Calculated properties

compound & symmetry & case & functional & remark & result & observed \\
\hline
monoclinic KTlHfCl$_{6}$ & Pc & - & HSEsol & - & calculated least direct gap 4.88 eV; calculated band gap with spin-orbit coupling 4.66 eV; density 3.99 g/cm³; energy above competing phases 0 meV/atom & - \\
B1 KBr & - & - & r2SCAN+rVV10 & - & magnetic moment 0.00 μB per atom & - \\
orthorhombic NbAlB & Cmcm & - & PBE & - & volume 12.8 Å³ per atom & - \\
monoclinic NH$_{4}$Cu$_{2}$F$_{5}$ & Cc & - & HSE06 & - & volume 10.5 Å³ per atom & - \\
orthorhombic CrP & Pnma & - & r²SCAN & - & calculated band gap 0.00 eV & - \\
SrHf2O4F2 & C2/c & - & r2SCAN+rVV10 & - & magnetic moment 0.00 μB per atom & - \\
monoclinic CaFe$_{2}$F$_{6}$ & C2/m & - & r2SCAN+U & the magnetic order is undecided & magnetic moment 0.89 μB per atom & - \\
monoclinic Sr$_{2}$HfTiO$_{6}$ & P2$_{1}$/c & - & r2SCAN+U & - & magnetic moment 0.00 μB per atom & - \\
B-Ta$_{2}$O$_{5}$ & - & - & PBE & - & density 8.46 g/cm³; energy above competing phases 9 meV/atom; cohesive energy 7.38 eV/atom & Ta2O5 (rhombic): cohesive energy 7.1745 eV per atom (0 K); Ta2O5 (α, tetragonal): density 8.53 g/cm³ (X-ray) \\
rhombohedral GaMoF$_{6}$ & R-3 & - & r2SCAN+U & - & volume 12.7 Å³ per atom & - \\
tetragonal CsCuF$_{4}$ & I4/mcm & no spin & r²SCAN & - & density 3.83 g/cm³; cohesive energy 3.49 eV/atom & - \\
Rb2NaPbF6 & Fm-3m & - & r²SCAN & - & density 4.82 g/cm³; energy above competing phases 37 meV/atom; cohesive energy 3.77 eV/atom & - \\